Relaxed structures from a DFT study of these cases:
- a C dangling bond (backed by three Si) with added F near the interface of SiO2 on the polar faces of 4H-SiC (model 2)
- a C dangling bond (backed by three Si) near the interface of SiO2 on the polar faces of 4H-SiC (model 2)

They can include metastable forms and reference structures, such as a clean host or a free molecule. Learned potentials proposed many of the starting structures, and made any amorphous part.

A periodic cell (C91FH7O62Si119), relaxed in r2SCAN:
280
Lattice="11.0972 0 0 -0.4268 11.089 0 -0.5752 0.4311 25.8088" pbc="T T T"
C 1.593 0.621 0.676
C 9.681 1.317 0.66
C 3.688 2.868 0.682
C 8.81 4.254 0.717
C 5.817 5.078 0.685
C 2.794 5.804 0.72
C 7.075 10.168 0.676
C 4.12 10.976 0.693
C 6.721 2.033 0.805
C 0.701 3.562 0.797
C -0.182 6.512 0.778
C 7.96 7.253 0.767
C 4.963 7.995 0.758
C 1.96 8.736 0.773
C 10.099 9.478 0.775
Si 3.269 1.134 1.332
Si 0.287 1.822 1.337
Si 5.396 3.32 1.285
Si 7.548 5.523 1.333
Si 4.509 6.289 1.344
Si 3.679 9.223 1.312
Si 0.709 9.99 1.337
Si 8.808 10.698 1.298
Si 6.248 0.315 1.381
Si 8.434 2.55 1.386
Si 2.404 4.074 1.369
Si 10.505 4.781 1.39
Si 1.528 7.024 1.383
Si 9.655 7.758 1.374
Si 6.665 8.455 1.369
C 3.27 1.109 3.229
C 0.277 1.828 3.236
C 5.412 3.316 3.197
C 7.533 5.522 3.234
C 4.532 6.269 3.239
C 3.686 9.244 3.222
C 0.701 9.986 3.236
C 8.792 10.705 3.212
C 6.25 0.343 3.256
C 8.403 2.565 3.262
C 2.411 4.058 3.254
C 10.514 4.79 3.271
C 1.549 7.017 3.265
C 9.661 7.752 3.262
C 6.674 8.481 3.256
Si 1.559 0.609 3.87
Si 9.672 1.33 3.87
Si 6.683 2.081 3.86
Si 3.699 2.83 3.862
Si 0.702 3.556 3.88
Si 8.809 4.294 3.884
Si 5.822 5.039 3.854
Si 2.83 5.782 3.881
Si -0.156 6.522 3.886
Si 7.956 7.25 3.873
Si 4.96 7.999 3.861
Si 1.977 8.752 3.864
Si 10.089 9.483 3.858
Si 7.103 10.204 3.872
Si 4.109 10.957 3.868
C 6.672 2.09 5.747
C 5.817 5.034 5.745
C 4.957 7.996 5.746
C 10.093 9.483 5.747
C 1.557 0.611 5.761
C 9.671 1.341 5.754
C 3.694 2.827 5.756
C 0.702 3.56 5.769
C 8.807 4.294 5.766
C 2.83 5.776 5.762
C -0.15 6.518 5.767
C 7.957 7.249 5.755
C 1.976 8.746 5.752
C 7.104 10.218 5.752
C 4.108 10.961 5.753
Si 10.945 0.114 6.396
Si 7.959 0.864 6.375
Si 4.97 1.595 6.394
Si 1.985 2.333 6.401
Si 10.092 3.066 6.401
Si 7.098 3.811 6.397
Si 4.113 4.552 6.398
Si 1.127 5.286 6.407
Si 9.245 6.016 6.388
Si 6.242 6.759 6.372
Si 3.245 7.504 6.378
Si 0.271 8.248 6.391
Si 8.388 8.983 6.371
Si 5.388 9.724 6.371
Si 2.404 10.466 6.396
C 7.959 0.88 8.257
C 4.971 1.597 8.295
C 1.982 2.334 8.301
C 10.092 3.069 8.3
C 7.096 3.817 8.299
C 4.109 4.554 8.3
C 1.128 5.286 8.307
C 9.256 6.007 8.268
C 6.243 6.758 8.259
C 3.232 7.5 8.259
C 0.269 8.246 8.288
C 8.387 8.984 8.252
C 5.386 9.722 8.254
C 2.402 10.468 8.293
C -0.584 11.204 8.294
Si 7.975 7.239 8.842
Si 4.935 7.984 8.849
Si 7.106 10.242 8.834
Si 1.547 0.61 8.927
Si 9.661 1.35 8.925
Si 6.679 2.093 8.926
Si 3.69 2.83 8.931
Si 0.701 3.564 8.937
Si 8.809 4.298 8.928
Si 5.813 5.047 8.929
Si 2.83 5.787 8.938
Si -0.149 6.521 8.929
Si 1.975 8.739 8.915
Si 10.084 9.474 8.911
Si 4.117 10.954 8.907
C 7.982 7.231 10.688
C 4.925 7.973 10.701
C 7.11 10.249 10.678
C 1.541 0.614 10.82
C 9.658 1.347 10.826
C 6.684 2.09 10.829
C 3.689 2.832 10.823
C 0.697 3.569 10.832
C 8.802 4.302 10.827
C 5.809 5.045 10.835
C 2.828 5.794 10.848
C -0.148 6.527 10.831
C 1.983 8.745 10.805
C 10.084 9.47 10.804
C 4.122 10.952 10.796
Si 6.671 8.486 11.122
Si 6.272 0.344 11.412
Si 3.261 1.096 11.428
Si 7.522 5.56 11.428
Si 9.638 7.742 11.429
Si 3.707 9.214 11.417
Si 0.701 9.967 11.441
Si 8.786 10.696 11.412
Si 0.26 1.851 11.476
Si 8.39 2.577 11.492
Si 5.398 3.31 11.478
Si 2.405 4.065 11.475
Si 10.507 4.802 11.461
Si 4.536 6.288 11.48
Si 1.557 7.044 11.488
C 6.666 8.477 12.847
C 6.299 0.314 13.321
C 3.268 1.085 13.31
C 7.504 5.593 13.326
C 3.754 9.212 13.324
C 0.702 9.966 13.338
C 8.765 10.661 13.31
C 0.242 1.862 13.4
C 8.4 2.58 13.436
C 5.403 3.287 13.401
C 2.408 4.07 13.375
C 10.495 4.818 13.351
C 1.554 7.085 13.411
C 9.606 7.743 13.363
C 4.547 6.299 13.469
Si 7.044 9.974 13.844
Si 1.543 0.615 13.927
Si 7.776 7.426 13.862
Si 5.201 8.067 13.886
Si 10.074 9.455 13.888
Si 4.162 10.95 13.856
Si 9.646 1.261 14.019
Si 6.699 2.023 14.001
Si 3.671 2.797 13.964
Si 0.678 3.606 14.004
Si 8.779 4.37 13.978
Si 5.839 5.037 13.975
Si 2.8 5.812 14.047
Si -0.181 6.547 13.97
Si 2.049 8.833 14.03
C 6.68 8.504 15.167
H 1.512 0.616 15.393
O 9.976 9.428 15.52
O 4.253 10.906 15.485
O 9.717 0.908 15.65
O 6.758 1.889 15.632
O 3.587 2.679 15.589
O 0.685 3.869 15.648
O 8.625 4.535 15.619
O 6.015 5.034 15.611
O -0.056 6.417 15.607
O 2.501 5.755 15.689
O 2.232 9.233 15.666
Si 1.006 5.362 16.27
H 6.696 8.518 16.252
Si 3.175 10.283 16.519
Si 9.592 10.625 16.512
Si 7.327 4.832 16.555
Si 3.562 2.049 17.068
O 2.92 0.537 17.167
Si 6.586 2.129 17.222
O 7.531 6.097 17.517
O 8.322 10.208 17.453
O -0.251 10.795 17.509
O 5.056 1.935 17.65
O 7.063 3.622 17.567
O 4.048 9.563 17.661
O 0.831 5.47 17.865
O 2.76 3.103 18.001
O 7.49 1.216 18.161
O 5.773 7.721 18.464
Si 7.913 11.097 18.758
O 0.741 1.827 18.869
Si 6.895 6.649 18.892
Si 4.477 8.591 18.853
Si 0.16 0.369 18.976
O 3.248 7.585 19.067
Si 1.92 2.781 19.348
O 9.717 0.467 19.471
Si 0.531 5.403 19.457
O 8.084 7.46 19.602
O 10.092 5.765 19.847
O 6.322 5.498 19.906
O -0.522 8.363 19.924
O 7.048 10.388 19.909
O 1.082 3.994 19.987
O 0.652 10.654 20.041
O 3.753 5.264 20.247
O 1.384 6.451 20.338
Si 9.496 7.21 20.308
O 4.744 9.352 20.261
O 5.312 0.821 20.38
O 2.919 2.113 20.419
Si 2.963 6.666 20.351
Si 5.685 10.567 20.762
Si 5.188 4.863 20.885
Si 0.159 9.432 20.949
Si 4.347 1.873 21.127
O 5.201 3.258 21.081
O 3.457 7.404 21.695
O 9.202 7.406 21.895
O 1.35 8.853 21.855
O 10.083 9.886 21.979
O 5.283 5.485 22.383
O 6.012 10.606 22.351
O 3.986 1.226 22.573
Si 2.681 8.428 22.653
Si 9.321 8.739 22.818
O 3.53 9.736 23.064
O 7.943 9.306 23.395
Si 6.992 10.596 23.637
Si 3.094 11.189 23.626
O 8.212 0.907 23.735
Si 5.474 4.767 23.812
O 7.016 4.365 23.856
O 1.477 11.065 23.866
O 4.566 3.427 24.007
O -0.415 1.178 24.095
O 1.899 2.499 24.121
O 2.673 4.949 24.055
O 2.46 7.652 24.052
O 10.219 8.324 24.102
O 9.295 3.356 24.186
O 8.981 6.021 24.231
O 0.454 6.055 24.234
Si 1.095 1.168 24.624
Si 9.263 1.788 24.592
Si 3.068 3.484 24.639
Si 8.366 4.596 24.671
Si 1.995 6.247 24.692
Si 10.262 6.849 24.761
O 5.186 5.809 25.048
O 4.146 0.53 25.06
O 6.245 10.35 25.055
F 6.405 2.255 25.213
H 0.122 4.012 25.51
H 7.363 7.715 25.479
H 4.423 8.413 25.472
H 1.354 9.154 25.488
H 9.55 9.865 25.492

A periodic cell (C91FH7O62Si119), relaxed in HSE06:
280
Lattice="11.0972 0 0 -0.4268 11.089 0 -0.5752 0.4311 25.8088" pbc="T T T"
C 1.594 0.623 0.691
C 9.683 1.317 0.674
C 3.69 2.871 0.7
C 8.812 4.254 0.735
C 5.819 5.08 0.691
C 2.796 5.808 0.735
C 7.079 10.166 0.674
C 4.121 10.975 0.695
C 6.723 2.034 0.811
C 0.702 3.564 0.811
C -0.181 6.514 0.795
C 7.963 7.252 0.785
C 4.965 7.996 0.776
C 1.962 8.738 0.79
C 10.103 9.477 0.791
Si 3.273 1.135 1.343
Si 5.4 3.323 1.3
Si 7.548 5.523 1.348
Si 3.681 9.226 1.331
Si 8.808 10.697 1.309
Si 6.25 0.314 1.388
Si 0.288 1.823 1.35
Si 8.436 2.549 1.4
Si 2.405 4.077 1.382
Si 10.507 4.782 1.405
Si 4.513 6.29 1.36
Si 1.529 7.026 1.399
Si 9.656 7.759 1.392
Si 6.668 8.457 1.382
Si 0.712 9.992 1.352
C 3.273 1.11 3.236
C 0.279 1.829 3.245
C 5.414 3.318 3.207
C 7.534 5.522 3.245
C 3.688 9.245 3.234
C 0.703 9.987 3.247
C 8.793 10.705 3.22
C 6.252 0.343 3.262
C 8.404 2.565 3.272
C 2.413 4.059 3.264
C 10.515 4.79 3.282
C 4.534 6.269 3.25
C 1.551 7.017 3.277
C 9.663 7.753 3.275
C 6.676 8.483 3.266
Si 1.562 0.611 3.877
Si 9.674 1.329 3.876
Si 6.684 2.081 3.866
Si 3.701 2.831 3.868
Si 0.703 3.556 3.887
Si 8.81 4.294 3.891
Si 5.824 5.039 3.863
Si 2.832 5.782 3.888
Si -0.154 6.522 3.894
Si 7.957 7.251 3.88
Si 4.961 8 3.868
Si 1.979 8.753 3.872
Si 10.091 9.485 3.865
Si 7.105 10.205 3.878
Si 4.112 10.958 3.875
C 4.959 7.996 5.75
C 1.559 0.613 5.765
C 9.673 1.341 5.757
C 6.673 2.09 5.75
C 3.695 2.827 5.76
C 0.704 3.56 5.773
C 8.809 4.293 5.769
C 5.819 5.034 5.75
C 2.832 5.776 5.766
C -0.147 6.519 5.771
C 7.959 7.249 5.76
C 1.978 8.747 5.756
C 10.095 9.484 5.751
C 7.105 10.219 5.755
C 4.11 10.963 5.757
Si 10.948 0.114 6.398
Si 7.961 0.865 6.375
Si 4.972 1.595 6.396
Si 1.987 2.333 6.403
Si 10.093 3.066 6.402
Si 7.099 3.811 6.399
Si 4.115 4.552 6.4
Si 1.129 5.287 6.409
Si 9.247 6.015 6.388
Si 6.244 6.759 6.373
Si 3.246 7.504 6.378
Si 0.272 8.248 6.392
Si 8.39 8.983 6.371
Si 5.389 9.724 6.371
Si 2.406 10.467 6.397
C 8.389 8.984 8.248
C 7.962 0.882 8.253
C 4.973 1.598 8.292
C 1.984 2.335 8.299
C 10.094 3.069 8.298
C 7.098 3.817 8.296
C 4.111 4.554 8.297
C 1.13 5.286 8.305
C 9.259 6.006 8.264
C 6.244 6.758 8.256
C 3.232 7.499 8.255
C 0.27 8.246 8.286
C 5.388 9.723 8.25
C 2.404 10.468 8.29
C -0.582 11.204 8.292
Si 7.978 7.238 8.832
Si 4.936 7.983 8.839
Si 7.108 10.243 8.824
Si 1.549 0.61 8.922
Si 9.663 1.35 8.92
Si 6.681 2.094 8.921
Si 3.692 2.83 8.926
Si 0.702 3.564 8.932
Si 8.811 4.298 8.922
Si 5.815 5.047 8.924
Si 2.831 5.787 8.933
Si -0.148 6.521 8.924
Si 1.976 8.739 8.908
Si 10.086 9.474 8.905
Si 4.119 10.954 8.9
C 7.986 7.229 10.675
C 4.924 7.972 10.688
C 7.112 10.251 10.665
C 1.542 0.613 10.813
C 9.66 1.347 10.817
C 6.686 2.09 10.821
C 3.69 2.831 10.815
C 0.698 3.569 10.824
C 8.803 4.301 10.818
C 5.81 5.045 10.826
C 2.829 5.794 10.839
C -0.147 6.528 10.823
C 1.984 8.745 10.796
C 10.085 9.471 10.796
C 4.124 10.952 10.786
Si 6.672 8.486 11.097
Si 6.274 0.343 11.399
Si 3.263 1.096 11.416
Si 10.508 4.803 11.45
Si 7.523 5.561 11.414
Si 9.639 7.744 11.419
Si 3.709 9.214 11.402
Si 0.702 9.966 11.43
Si 8.787 10.695 11.4
Si 0.261 1.851 11.466
Si 8.392 2.577 11.481
Si 5.399 3.31 11.468
Si 2.407 4.064 11.464
Si 4.537 6.289 11.469
Si 1.558 7.043 11.475
C 6.667 8.477 12.819
C 6.302 0.312 13.304
C 3.272 1.082 13.295
C 10.494 4.818 13.337
C 7.505 5.597 13.308
C 9.605 7.745 13.349
C 3.757 9.208 13.303
C 0.703 9.964 13.323
C 8.764 10.661 13.295
C 0.244 1.862 13.385
C 8.403 2.581 13.419
C 5.405 3.287 13.388
C 2.41 4.068 13.362
C 4.546 6.301 13.449
C 1.554 7.085 13.393
Si 7.775 7.429 13.835
Si 7.045 9.97 13.817
Si 4.165 10.944 13.834
Si 1.546 0.613 13.908
Si 5.205 8.067 13.857
Si 10.073 9.457 13.874
Si 9.649 1.26 14
Si 6.703 2.022 13.98
Si 3.673 2.793 13.95
Si 0.679 3.608 13.986
Si 8.777 4.373 13.961
Si 5.839 5.041 13.953
Si 2.798 5.812 14.028
Si -0.18 6.548 13.95
Si 2.053 8.831 14.008
C 6.681 8.503 15.13
H 1.517 0.61 15.374
O 9.974 9.438 15.505
O 4.262 10.886 15.46
O 9.723 0.91 15.627
O 6.767 1.885 15.607
O 3.586 2.667 15.574
O 0.683 3.874 15.626
O 8.612 4.54 15.599
O 6.012 5.05 15.586
O -0.056 6.418 15.585
O 2.242 9.222 15.641
O 2.496 5.756 15.667
Si 1.003 5.365 16.247
H 6.697 8.516 16.214
Si 7.315 4.837 16.533
Si 3.187 10.263 16.493
Si 9.592 10.635 16.497
Si 3.57 2.023 17.046
O 2.929 0.514 17.136
Si 6.589 2.126 17.194
O 8.324 10.227 17.441
O 7.037 3.625 17.536
O 7.518 6.087 17.511
O -0.257 10.809 17.499
O 5.065 1.9 17.617
O 4.054 9.543 17.637
O 0.825 5.467 17.841
O 2.779 3.066 17.997
O 7.507 1.239 18.141
O 5.791 7.724 18.471
Si 7.917 11.118 18.744
Si 4.495 8.595 18.845
O 0.758 1.812 18.887
Si 6.899 6.636 18.893
Si 0.158 0.364 18.972
O 3.274 7.586 19.068
Si 1.939 2.768 19.346
Si 0.546 5.398 19.436
O 9.717 0.479 19.461
O 8.097 7.428 19.601
O 6.324 5.494 19.913
O 10.111 5.746 19.851
O -0.522 8.339 19.934
O 7.05 10.418 19.898
O 1.107 3.994 19.961
O 0.633 10.631 20.034
O 4.758 9.373 20.24
O 3.766 5.274 20.265
O 1.399 6.45 20.307
Si 2.974 6.673 20.349
Si 9.503 7.183 20.314
O 5.321 0.837 20.404
O 2.93 2.118 20.433
Si 5.696 10.581 20.762
Si 5.195 4.87 20.903
Si 0.147 9.415 20.951
Si 4.352 1.882 21.149
O 5.202 3.267 21.107
O 3.448 7.418 21.694
O 9.198 7.386 21.899
O 1.338 8.85 21.862
O 10.07 9.863 21.978
O 5.293 5.494 22.398
O 6.026 10.603 22.35
O 3.986 1.232 22.592
Si 2.671 8.433 22.657
Si 9.311 8.718 22.819
O 3.512 9.744 23.064
O 7.937 9.292 23.393
Si 6.999 10.588 23.641
Si 3.087 11.193 23.638
O 8.224 0.894 23.75
Si 5.473 4.777 23.828
O 7.014 4.376 23.878
O 1.474 11.08 23.878
O 4.562 3.443 24.023
O -0.409 1.195 24.11
O 1.905 2.506 24.143
O 2.67 4.956 24.076
O 2.458 7.653 24.054
O 10.201 8.314 24.11
O 9.282 3.352 24.2
O 8.986 6.013 24.249
O 0.455 6.061 24.255
Si 1.097 1.18 24.641
Si 9.264 1.786 24.605
Si 3.068 3.496 24.659
Si 8.365 4.594 24.69
Si 1.994 6.255 24.708
Si 10.26 6.847 24.777
O 4.14 0.502 25.077
O 5.186 5.806 25.072
O 6.266 10.349 25.068
F 6.393 2.268 25.236
H 0.121 4.016 25.525
H 7.369 7.714 25.498
H 4.421 8.415 25.491
H 1.359 9.155 25.506
H 9.556 9.857 25.51
